Computed values

Q: What does HSE give for SbB3S6 (space group R3)?
A: The calculated energy band gap is 3.06 eV.

Q: What does HSE give for Tl3AsO3 (space group P63)?
A: The calculated energy band gap is 2.20 eV.